## monoclinic HfO2 (space group P21/c), La on Hf's site next to W on Hf's site, charge -1, spin 1, about C1 symmetry, nucleus: Hf with 7 O at 2.04 to 2.24 Å, 3.38 Å from the atom with the most spin
DFT-HSE06 results
remark: hardly checked against measurements for such a metal; the isotropic part lacks core polarization
principal ¹⁷⁷Hf hyperfine value (smallest in size): 8.19 MHz
principal ¹⁷⁷Hf hyperfine value (middle in size): 8.66 MHz
principal ¹⁷⁷Hf hyperfine value (largest in size): 9.25 MHz